DFT results

When WTa3N4 [C2] is calculated with r2SCAN, the density of states within about 0.4 eV of the Fermi level is 0.331 states/eV per atom and the energy of mixing from WN and TaN in the I41md structure is 7.722 meV/atom.